First-principles data

G0W0 with spin-orbit coupling run on K4HgAs2 (space group R-3m) finished: theoretical band gap E_g = 1.9 eV
isotropic Eliashberg theory in PBEsol run on WOsBe (space group Ima2) finished: isotropic Eliashberg T_c = 2.0 K
r2SCAN run on TlPbBr2Cl (space group Cmcm) finished: optical permittivity ε_opt = 4.71
HSE06+D3 run on NaZrCl4 (space group P-1) finished: theoretical band gap E_g = 1.4 eV
r2SCAN run on MoMn2B4 (space group Immm) finished: E_form = -0.4 eV per atom
r2SCAN run on α-Bi2O3 finished: static k value = 32; vs observed: static permittivity = 18.2 (298 K, at 2 MHz)
r2SCAN+rVV10 run on LiPbLaCl6 (space group P3) finished: calculated density = 4.47 g cm⁻³, energy above the lowest-energy combination of other phases = 23 meV atom⁻¹, cohesive energy = 4.08 eV per atom
r2SCAN run on Sr3Y3Cu4Si2 (space group P3m1) finished: E_form = -0.4 eV per atom
HSE06+D3 run on CuSi2P3 (space group Cc) finished: E_form = -0.3 eV per atom
r2SCAN+rVV10 run on ZnBN (space group P-3m1), species: O2 finished: energy release (−ΔE) on reactive uptake of O2 = 6.66 eV per molecule, O2 mass uptake (step 1) = 17.7 %
r2SCAN+rVV10 run on RhSi3As3 (space group Cm) finished: net magnetization = 0.0 μB/atom
r2SCAN+rVV10 run on Rb2GaBiH2 (space group Imm2) finished: theoretical Kane energy parameter of the lowest vertical band-to-band transition = 0.42 eV, theoretical absorption onset offset E_onset − E_g = 0.17 eV
r2SCAN run on BaSmCo2O6 (space group P4/mmm) finished: E_form = -2.2 eV per atom
r2SCAN run on HoCuAsH (space group P4/nmm) (remark: 4f moments left out) finished: net magnetization = 0.0 μB/atom
r2SCAN run on SrZn2Ge2 (space group I4/mmm) finished: volume = 20 Å3/atom
r2SCAN run on AgScS2 (space group C2) finished: static k value = 19